Computed values

rutile TiO2 (P42/mnm)
functional: HSE06
computed band gap: 3.44 eV
observed: band gap = 2.9 eV (rutile, indirect)

In₂O₂(TeO₃) (No. 14)
functional: r2SCAN
computed band gap: 3.13 eV